{"formula": "BiIn3Te6", "sg": "P21/m", "case": "sheet, 1 layer", "xc": "DFT-r2SCAN", "ionization potential [eV]": 4.59}
{"formula": "BeP2", "sg": "C2/c", "case": "(001) surface, 7.5 Å thick film", "xc": "DFT-r2SCAN", "ionization potential [eV]": 4.48}
{"formula": "Li3NbO4", "sg": "I4/mmm", "case": "(100) surface, 6.1 Å thick film", "xc": "DFT-r2SCAN", "ionization potential [eV]": 6.27}
{"formula": "Hf2La2O5Se2", "sg": "I4/mmm", "case": "(101) surface, 12.0 Å thick film", "xc": "r²SCAN+rVV10", "ionization potential [eV]": 4.15}
{"formula": "K2Se4TlV", "sg": "I-42m", "case": "(001) surface, 11.4 Å thick film", "xc": "DFT-HSE06", "ionization potential [eV]": 5.87}
{"formula": "CsAuSe3", "sg": "C2/c", "case": "(001) surface, 7.1 Å film", "xc": "BLYP", "ionization potential [eV]": 4.33}
{"formula": "Mo3S2Se4", "case": "atomically thin sheet", "xc": "HISS", "remark": "doubtful", "ionization potential [eV]": 5.85}
{"formula": "Ca2WO5", "sg": "C2", "case": "(001) surface, 10.7 Å film", "xc": "DFT-r2SCAN", "ionization potential [eV]": 5.59}
{"formula": "CaO6Ta2", "sg": "C2/m", "case": "(010) surface, 5.7 Å thick film", "xc": "DFT-r2SCAN", "ionization potential [eV]": 6.63}
{"formula": "MgSbSe2Br", "sg": "C2/m", "case": "(110) surface, 11.3 Å film", "xc": "DFT (LDA)", "ionization potential [eV]": 5.94}
{"formula": "CdS2Zn", "sg": "Cm", "case": "(010) surface, 5.9 Å thick film", "xc": "DFT-HSE06", "ionization potential [eV]": 6.54}
{"formula": "CuHgInTe3", "sg": "Cm", "case": "(010) surface, 6.7 Å thick film", "xc": "HISS", "ionization potential [eV]": 5.50}
{"formula": "Br2CaH2O2Pb", "sg": "Cm", "case": "(010) surface, 9.7 Å thick film", "xc": "DFT (LDA)", "ionization potential [eV]": 6.04}
{"formula": "CdO2Sn", "sg": "P2_1/m", "case": "(110) surface, 8.3 Å thick film", "xc": "HSE12", "ionization potential [eV]": 5.30}
{"formula": "CdI2", "sg": "P-3m1", "case": "sheet, 4 layers", "xc": "DFT (LDA)", "ionization potential [eV]": 6.53}
{"formula": "F4Zr", "sg": "P2_1/c", "case": "(001) surface, 15.3 Å thick film", "xc": "DFT-PBEsol", "ionization potential [eV]": 9.94}